According to HSE06 ΔSCF on r2SCAN+rVV10 geometries, a surface N atom (bonded to 3 Si; 2.0 Å below the adsorbate-free surface's top heavy atom; N-Si 1.74 to 1.78 Å; one of 2 alike) beside reacted InMe3 (split into CH3In (on N) and 2 × CH3 (on Si)) on bare β-Si3N4(10-10) (coverage 0.76 per nm²) (remark: its lab check passed, but had no case like this; other products may be lower) has a N 1s BE (vs. E$_{vac}$ of the adsorbate-free surface, one-point calibration to experiment) of 403.48 eV and a N 1s CLS relative to the substrate component of -0.11 eV.
According to HSE06, near-interface V_Ga, fully strained (pseudomorphic) Al$_{0.5}$Ga$_{0.5}$N on GaN(0001) (4.2 Å into the GaN from interface 2, the N face, (000-1), of GaN against Al0.5Ga0.5N, at a site bonded to 4 N) (remark: one site in one model; the defect moves or rebonds away from this site; this method missed its lab check) has an isotropic HFCC (14N) of the atom with the largest spin population, charge state +2 of 66.3 MHz.
According to r2SCAN+rVV10, the band of the scissor of CH2 bonded to C and N (mixed with the antisymmetric deformation of CH3 bonded to C; 2 modes per cell) at the reacting site after the step O-SiMe3* + SiH2(NEt2)2 → O-SiH2(NEt2)* + SiMe3(NEt2) (earlier: SiMe3(NMe2) binds at O-H and loses NMe2 as HNMe2) on α-cristobalite SiO$_2$(101) surface with 4.9 single silanol groups per nm² (1.6 nm² cell) (remark: the product may have lower forms) has a contribution of the assigned motion to the band of 51 %.
According to G0W0@ωB97X-D3(BJ)//ωB97X-D3(BJ), gaseous SiH3(NsBu2) (name: (di-sec-butylamino)silane (DSBAS)) (remark: not checked against measurements) has an ionization energy of occupied level 17, counted from the highest, degenerate levels grouped of 20.7 eV, an ionization energy of occupied level 18, counted from the highest, degenerate levels grouped of 21.1 eV, an ionization energy of occupied level 19, counted from the highest, degenerate levels grouped of 23.2 eV, an ionization energy of occupied level 20, counted from the highest, degenerate levels grouped of 24.2 eV, an ionization energy of occupied level 21, counted from the highest, degenerate levels grouped of 25.3 eV and an ionization energy of occupied level 22, counted from the highest, degenerate levels grouped of 27.7 eV.
According to r2SCAN, a vacant O site in rutile O$_2$Sn (space group P4$_2$/mnm) (net spin 1 μB at charge +1 and 0 μB at charge 0) (remark: from an extrapolated curve; such values missed their lab check) has a reorganization energy in charge state 0, from the optimized geometry of charge state +1 of 0.63 eV and a Huang–Rhys S of the final charge state 0 after a vertical transition at the geometry of charge state +1 of 23.
At the rev-vdW-DF2//r2SCAN+rVV10 level, the etch step *TiF + *O + HF(g) + H2O(g) → *TiF-F + *O-H + H2O(g) (HF splitting its H-F bond over TiF and O, with H2O as the proton's relay) on rutile-type TiO$_2$(110) fluorinated to 5.2 terminal F and 5.2 bridging F per square nanometer (1.15 nm² cell) (remark: not checked against measurements; a better way to the gas may need less; a higher saddle may lie on the way; sensitive to the slab's thickness; the saddle covers only a later part of the step; the surface is metastable, as it has a lower form) shows a largest cumulative energy rise from any state to a later one on the reaction and desorption pathway of 1.45 eV.
According to HSE06, a Si dangling bond (backed by three C) with added OH near the interface of SiO2 on the polar faces of 4H-SiC (model 3) (0.7 Å into the 4H-SiC from interface 1, the Si face, (0001), of 4H-SiC against SiO2) (remark: one site in one model; the site was built around H, so may be tight; a lower structure may be missing; its depth differs with its charge; not checked against measurements) has a passivation reaction energy (negative if exothermic) exchanging atoms with O2 molecules and H2 molecules (Fermi level at mid-gap of 4H-SiC) of -5.04 eV and a passivation reaction energy (negative if exothermic) from H$_2$O, releasing 1/2 H$_2$, Fermi level at mid-gap of 4H-SiC of -2.42 eV.
At the RPBE ΔSCF on r2SCAN+rVV10 geometries level, a C atom (in C6H6N; bonded to H and 2 C, and to Mo of the surface; C-C 1.43 to 1.46 Å, C-surface Mo 2.25 Å; one of 2 alike) of the adsorbed product of the step aniline → NHPh* + H* (aniline dissociates at a bond to H) on pristine molybdenum (110) substrate (coverage 0.89 per nm²) (remark: not checked against measurements; the product may have lower forms) shows a core-level C 1s binding-energy shift (relative to C bonded to H and 2 C in gaseous aniline, C-C 1.39 to 1.40 Å, after adding the adsorbate-free surface's work function) of -1.37 eV.